First-principles data

Calculations on a V atom (in C6H14O3V; bonded to 3 O, and to O of the surface) of the adsorbed product of the step O-H* + VO(OiPr)3 → O-VO(OiPr)2* + iPrOH on (0001)-oriented α-Al2O3 with its surface hydroxylated to 15.3 bridging OH per nm² (coverage 0.73 × 10¹⁴ cm⁻²) with PBEsol ΔSCF on r²SCAN+rVV10 geometries (remark: not checked against measurements; the product may have lower forms; less sure, as electrons probably drifted into a level that the hole pulls down; less sure for a transition metal in a compound) yield a core-level V 2p3/2 binding-energy shift (relative to V bonded to 4 O in gaseous VO(OiPr)3) of -1.16 eV.